CF3C(O)CCO adsorbed on Cu(111) by rev-vdW-DF2 -> minimum adsorbate–surface C–Cu distance 2.16 Å, minimum adsorbate–surface O–Cu distance 2.04 Å, longest oxygen-carbon bond length in the adsorbate 1.25 Å, largest C-C bond length inside the adsorbate 1.55 Å, longest carbon-fluorine bond length in the adsorbate 1.36 Å